Computed values

## reaction iPr-amd* → CH3CH(CH2)NC(CH3)NCH(CH3)CH3* + H* on Co(0001), iPr-amd: N,N'-diisopropylacetamidinate
RPBE//rev-vdW-DF2 results
remark: not checked against measurements
reaction energy (each species adsorbed separately): 0.35 eV

## amorphous InGaZnO4 (cooled at 3 K/ps), Zn atom (with a share of the trapped electrons; neighbours O at 1.97, 2.03 and 2.18 Å; nearest metal Ga at 2.44 Å; 1.89 Å from the defect) at an O vacancy holding one H (charge -1; as H on metal; the missing O was bonded to 1 In, 1 Ga and 2 Zn; nearest metals Ga at 1.7 Å, Zn at 1.9 Å, In at 2.4 Å, Zn at 2.5 Å and Ga at 3.5 Å)
r²SCAN results
remark: such values missed their lab check; a learned potential made the glass; it may ionize in a larger cell; metals trap two of the electrons, and in HSE06 such forms are almost never as stable as charge +1; the sign means little, as η is near 1
quadrupole coupling C_Q of ⁶⁷Zn: -17.1 MHz
field-gradient asymmetry η: 0.95

## gaseous SiCl3(SH), name: trichloro(sulfanyl)silane
ωB97M-V//ωB97X-D3(BJ) results
change in the cation's energy on relaxing from the neutral's geometry: -0.44 eV

## SiHCl3 on Si(100)-(2×1) where every dimer carries one OH on one atom and one H on the other, the OH always on the same side of the row, adsorbed without dissociation, 0.85/nm²
r2SCAN+rVV10 results
remark: not checked against measurements; at best metastable, as a reacted form is lower in r2SCAN+rVV10
adsorption energy (negative if bound): -0.43 eV

## a-InGaZnO (In:Ga:Zn = 3:1:2), Ga atom (bonded to 4 O; 3.30 Å from the defect) at an O vacancy (charge +2; the missing O was bonded to 2 In and 2 Zn; nearest metals Zn at 2.1 Å, In at 2.4 Å, In at 2.5 Å, Zn at 2.5 Å and In at 3.2 Å)
r²SCAN results
remark: such values missed their lab check; a learned potential made the glass; the sign means little, as η is near 1
quadrupole coupling C_Q of ⁷¹Ga: -13.5 MHz
field-gradient asymmetry η: 0.91

## sublimation Ga2(C8H14BO)2(tBu)4(s) → Ga2(C8H14BO)2(tBu)4(g) (C8H14BO has SMILES [O-]B1C2CCCC1CCC2), molecular crystal, space group P1, 1 formula unit per primitive cell
rev-vdW-DF2 results
remark: this method missed its lab check on differences between like compounds; this functional's sublimation energies depend on the pseudopotentials
static sublimation energy (no vibrations): 186.0 kJ/mol
sublimation enthalpy at 298 K (estimated as the static energy minus 2RT): 181.0 kJ/mol
energy to separate the crystal into unrelaxed molecules: 192.4 kJ/mol
energy change of a free molecule on relaxing from its shape in the crystal: -6.5 kJ/mol

## non-polar orthorhombic (Pbcn) HfO2 with Sc on 6.25% of the cation sites, compensating vacancies on 1.56% of the O sites and uncompensated vacancies on 1.56% of the O sites, relaxed lattice parameters and positions (zero stress), one Hf30Sc2O62 SQS, no configurational averaging
r2SCAN+rVV10 results
remark: not checked against measurements
shortest edge of the pseudocubic cell: 4.913 Å
middle edge of the pseudocubic cell: 5.196 Å
longest edge of the pseudocubic cell: 5.678 Å

## CH4* → CH3* + H* on Al/Ir-terminated IrAl(110)
harmonic transition-state theory on optB88-vdW//rev-vdW-DF2 results
remark: the same calculation in rev-vdW-DF2 missed its lab check on barriers
log10 of the forward rate constant in s⁻¹ (200 °C): 3.5
log10 of the forward rate constant in s⁻¹ (300 °C): 4.7
log10 of the forward rate constant in s⁻¹ (400 °C): 5.6
log10 of the backward rate constant in s⁻¹ (300 °C, per site at unit coverages): 5.5
log10 of the reaction probability per collision from the gas (300 °C): -6.6

## RuAl in Pm-3m, free-standing 2.95 nm thick (110) film, 14 atomic layers, with 7.9 F atoms/nm² adsorbed in an ordered layer on the top face, 300 K, current along [1-10]
r²SCAN results
remark: not checked against measurements; magnetic here, unlike the bulk, perhaps spuriously; functionals differ widely on its moments
ballistic conductance per width (Fermi level shifted by -0.2 eV): 37.1 G₀/nm
ballistic conductance per width (Fermi level shifted by -0.1 eV): 34.2 G₀/nm
ballistic conductance per width (Fermi level shifted by +0.1 eV): 29.5 G₀/nm
ballistic conductance per width (Fermi level shifted by +0.2 eV): 26.7 G₀/nm

## c-In2O3, Cr in an interstitial position (Cr_i)
HSE results
remark: this charge state isn't settled
distance from the Cr atom to its nearest neighbour, O (charge +3): 1.98 Å

## Σ39 (752)[-111] symmetric tilt grain boundary in fcc Rh
RPBE results
remark: not checked against measurements
work of separation: 2.96 J/m²

## H dopant at the coincident-lattice interphase boundary between Ru(0001) and body-centred cubic Ta(110), 1 solute per 0.76 nm², 6:5 surface unit cell match, twist angle 19.5°, Ta strain 0.2% and -1.8%
r²SCAN results
remark: not checked against measurements; an idealized interface, with no sites tried inside the Ta
segregation energy from an interstitial site in bulk Ru (negative if bound) (most stable site): -0.63 eV